We ran DFT (r2SCAN) on the (010) surface of Cu2SiS2Se (space group Imm2) (22.0 Å film) and found that its surface energy is 0.37 J/m².

We ran DFT (r2SCAN) on the (100) surface of Cd5S2Se3 (space group C2) (18.9 Å film) and found that its surface energy is 0.73 J/m².

We ran hybrid DFT (HSE06) on the (101̄0) surface of Cs₃ClBr₂ (space group P3̄m1, No. 164) (13.0 Å slab) and found that its surface energy is 0.24 J/m².

When the (0 1 0) surface of Fe-Pd-Ni compound FePd₂Ni₆ (space group C2/m, No. 12) (7.1 Å slab) is calculated with HSE03 (remark: doubtful: it includes the strain energy of another functional's geometry), the surface energy is 1.60 J/m².

When the (11-20) surface of TiSi2C3 (space group P3m1) (9.4 Å film) is calculated with vdW-DF3-opt1 (remark: doubtful: it includes the strain energy of another functional's geometry), the surface energy is 2.47 J/m².

We ran DFT (r2SCAN) on the (010) surface of UWC2 (space group Pnma) (8.0 Å film) and found that its surface energy is 3.11 J/m².

When the (0 1 0) surface of Ti-Ta-Mo compound TiTaMo₃ (space group Fmm2, No. 42) (6.8 Å slab) is calculated with N12 (remark: doubtful: it includes the strain energy of another functional's geometry), the surface energy is 2.82 J/m².

When the (3 1 1) surface of Mn-Pt compound Mn₃Pt (space group Pm3̄m, No. 221) (5.4 Å slab) is calculated with MACE-MPA-0 (machine-learned potential), the surface energy is 2.01 J/m².

When the (0 0 1) surface of zinc metasilicate (ZnSiO₃) (space group Pnma, No. 62) (9.6 Å slab) is calculated with SevenNet-l3i5 (machine-learned potential), the surface energy is 0.96 J/m².

We ran DFT (r2SCAN) on the (1 0 0) surface of Cr-Ru compound CrRu₂ (space group Pnma, No. 62) (10.3 Å slab) and found that its surface energy is 3.13 J/m².

We ran hybrid DFT (HSE06) on the (0 1 0) surface of In₅P₄Sb (space group Cm, No. 8) (4.2 Å slab) and found that its surface energy is 0.46 J/m².

When the (0001) surface of Pt-Ag compound Pt₃Ag₂ (space group R3̄m, No. 166) (11.7 Å slab) is calculated with DFT (r2SCAN), the surface energy is 1.19 J/m².